compound; space group; system; functional; remark; result; measured
K6OSe2; P-3m1; -; LAK; doubtful; harmonic average of the effective mass of holes over crystal directions 1.857 mₑ; -
3R-molybdenum(IV) selenide; -; [0001] axis strained uniaxially by +2%; rev-vdW-DF2; -; "harmonic average of the effective mass of holes over crystal directions 1.055 mₑ; elastic strain energy 0.777 meV per atom; uniaxial stress (+ tensile, − compressive) 0.720 GPa"; MoSe2 (phase not stated): hole mass = 0.75 m_e (monolayer, spin-resolved, heavier of two spin-split valence bands)